Calculated properties

r2SCAN+rVV10 run on SrBi3 (Pm-3m, no. 221), (110) face, outermost layer a half-occupied layer of SrBi, subsurface 2 Bi finished: WF = 3.3 eV